First-principles data

A pair made of antisite Ga on the As sublattice and S substituting for As in gallium monoarsenide (charge 0, spin 1/2, about C1 symmetry, nucleus: Ga with 1 Ga at 2.38 Å, 2 As at 2.47 to 2.49 Å and 1 S at 2.52 Å, 2.38 Å from the atom with the most spin) was studied in hybrid DFT (HSE06) (remark: sensitive to the k-mesh), where its spin density integrated over the atom's Voronoi cell equals 0.014 electrons, its site-projected net spin of s character (PAW sphere) equals -0.003 electrons, its PAW-sphere p spin population of the atom equals 0.007 electrons and its d-projected spin magnetization within the atom's PAW sphere equals 0.005 electrons. Within PBEsol on HSE06 geometries, Mn substituting for Si in zinc-blende SiGe (an ordered alloy, charge -1, spin 2, about Cs symmetry, nucleus: Mn with 4 Ge at 2.46 to 2.52 Å, part of the defect and with the most spin) (remark: may be spin-contaminated) is found to have a spin density integrated over the atom's Voronoi cell of 3.909 electrons. Fe substituting for Ge in argutite (germanium oxide) (charge +1, spin 3/2, about D2h symmetry, nucleus: Fe with 6 O at 1.84 to 1.88 Å, part of the defect and with the most spin) was studied in r2SCAN on HSE06 geometries, where its spin density integrated over the atom's Voronoi cell equals 2.513 electrons. Within r2SCAN on HSE06 geometries, Be on Si's site next to Cl on C's site in 4H-SiC (space group P63mc) (4H polytype, charge 0, spin 1/2, on the hexagonal site of C and the quasi-cubic site of Si, about C1 symmetry, nucleus: C with 4 Si at 1.83 to 1.90 Å, 1.83 Å from the atom with the most spin, the lower in isotropic coupling's size of 2 such) is found to have a spin density integrated over the atom's Voronoi cell of 0.029 electrons. Within r2SCAN on HSE06 geometries, a pair made of a substitutional C dopant and a substitutional N dopant in germanium (at the measured lattice, charge 0, spin 1/2, about C3v symmetry, nucleus: Ge with 4 Ge at 2.45 Å, 7.51 Å from the atom with the most spin, mean of 3 alike) is found to have a spin density integrated over the atom's Voronoi cell of 0.007 electrons. Within r2SCAN on HSE06 geometries, Mn on Zr's site in monoclinic ZrO2 (space group P21/c) (charge 0, spin 3/2, about C1 symmetry, nucleus: Zr with 7 O at 2.06 to 2.28 Å, 3.3 Å from the atom with the most spin) is found to have a spin density integrated over the atom's Voronoi cell of 0.006 electrons. Ti on Ga's site next to Zn on Ga's site in β-Ga2O3 (space group C2/m) (charge +1, spin 1/2, on the Ga site with 4 O at a mean 1.84 Å and the Ga site with 6 O at a mean 2.00 Å, about C1 symmetry, nucleus: Ga with 4 O at 1.82 to 1.87 Å, 3.24 Å from the atom with the most spin) was studied in r2SCAN on HSE06 geometries, where its spin density integrated over the atom's Voronoi cell equals -0.003 electrons. A pair made of Si substituting for Hf and Ti substituting for Hf in ferroelectric orthorhombic hafnium dioxide (charge -3, spin 3/2, about C1 symmetry, nucleus: Hf with 7 O at 2.09 to 2.19 Å, 3.91 Å from the atom with the most spin) was studied in r2SCAN on HSE06 geometries (remark: a state with opposed spins is lower; the ground state is unsure; the electron may be partly the host's own), where its spin density integrated over the atom's Voronoi cell equals 0.011 electrons. Within PBEsol on HSE06 geometries, a pair made of C substituting for P and C substituting for P in indium monophosphide (charge +1, spin 1/2, about Cs symmetry, nucleus: P with 4 In at 2.54 to 2.61 Å, 4.88 Å from the atom with the most spin, mean of 2 alike) (remark: this charge is never the stable one) is found to have a spin density integrated over the atom's Voronoi cell of 0.031 electrons. A pair made of Ga substituting for Sn and H in an interstitial position in rutile tin(IV) oxide (space group P42/mnm) (charge +1, spin 1/2, about C1 symmetry, nucleus: Sn with 6 O at 2.00 to 2.18 Å, 2.18 Å from the atom with the most spin) was studied in DD-PBE0 on HSE06 geometries, where its spin density integrated over the atom's Voronoi cell equals -0.006 electrons. Within DD-PBE0 on HSE06 geometries, a pair made of Ti substituting for Hf and Y substituting for Zr in hafnium zirconate (space group Pc) (polar orthorhombic phase, Hf and Zr in alternate (001) planes, charge 0, spin 1/2, about C1 symmetry, nucleus: Hf with 7 O at 2.09 to 2.25 Å, 2.11 Å from the atom with the most spin) (remark: a lower, rearranged state exists) is found to have a spin density integrated over the atom's Voronoi cell of -0.005 electrons. Si on Y's site in cubic Y2O3 (space group Ia-3) (charge +2, spin 1/2, on the Y site with 6 O at a mean 2.28 Å, about C1 symmetry, nucleus: Si with 4 O at 1.68 to 1.69 Å, part of the defect, 2.97 Å from the atom with the most spin) was studied in PBEsol on HSE06 geometries, where its spin density integrated over the atom's Voronoi cell equals -0.002 electrons. Ti substituting for La in hexagonal lanthanum(III) oxide (charge +2, spin 1/2, about Cs symmetry, nucleus: Ti with 4 O at 1.82 to 1.84 Å, part of the defect, 3.32 Å from the atom with the most spin) was studied in r2SCAN on HSE06 geometries, where its spin density integrated over the atom's Voronoi cell equals -0.008 electrons. A pair made of Al substituting for Si and N substituting for O in zircon-type hafnium(IV) silicate (charge +3, spin 1/2, about C1 symmetry, nucleus: Hf with 8 O at 2.07 to 2.64 Å, 3.44 Å from the atom with the most spin) was studied in hybrid DFT (HSE06), where its spin density integrated over the atom's Voronoi cell equals 0.011 electrons, its PAW-sphere p spin population of the atom equals 0.001 electrons and its d-projected spin magnetization within the atom's PAW sphere equals 0.007 electrons. A substitutional Fe dopant in cubic diamond (carbon) (charge +1, spin 1/2, about D2d symmetry, nucleus: Fe with 4 C at 1.75 Å, part of the defect and with the most spin) was studied in DD-PBE0 on HSE06 geometries, where its spin density integrated over the atom's Voronoi cell equals 1.137 electrons. A pair made of a substitutional Bi dopant and a substitutional Zn dopant in elemental silicon (charge 0, spin 1/2, about Cs symmetry, nucleus: Si with 4 Si at 2.35 to 2.36 Å, 3.76 Å from the atom with the most spin) was studied in hybrid DFT (HSE06) (remark: probably depends on the cell's size), where its spin density integrated over the atom's Voronoi cell equals 0.033 electrons, its site-projected net spin of s character (PAW sphere) equals 0.002 electrons, its PAW-sphere p spin population of the atom equals 0.014 electrons and its d-projected spin magnetization within the atom's PAW sphere equals 0.001 electrons.